Computed values

| crystal | symmetry | case | method | remark | result |
|---|---|---|---|---|---|
| gas-phase reaction Ga(NEtMe)3 + HF → GaF(NEtMe)2 + HNEtMe | - | - | transition-state theory on PBE0-D3(BJ) | not checked against measurements; the reactants first form a complex; the barrier from the reactants' complex may be much higher | log10 of the effective first-order rate constant in s⁻¹ for 100 Pa of coreactant at 300 °C 6.7; log10 of the effective first-order rate constant in s⁻¹ for 100 Pa of coreactant at 400 °C 6.0 |
| gas-phase reaction AlH(CH3)F → AlH(CH3) + F | - | - | a collision-limit estimate on CCSD(T)//PBE0-D3(BJ) with Lindemann falloff | not checked against measurements | log10 of the upper limit to the rate constant in s⁻¹ at 300 °C in 100 Pa of N<sub>2</sub> -44.0 |
| beta-SiC | - | argon at an interstitial site (Ar<sub>i</sub>), each chemical potential set to the energy per atom of the pure element | HSE06 | a lower state may be missing; not checked against measurements | formation energy with the Fermi level at midgap 13.92 eV; stable charge state q at midgap E<sub>F</sub> 2 e; E<sub>form</sub> at the VBM (q = +2) 11.70 eV; E<sub>form</sub> at the VBM (q = +1) 13.13 eV; E<sub>form</sub> at the VBM (q = 0) 15.20 eV |
| o-HfO<sub>2</sub> | Pca2<sub>1</sub> | lanthanum at the hafnium position (La<sub>Hf</sub>), each chemical potential set to the energy per atom of the pure element | rev-vdW-DF2 with HSE06 band edges | not checked against measurements | formation energy with the Fermi level at midgap 1.68 eV; stable charge state q at midgap E<sub>F</sub> -1 e |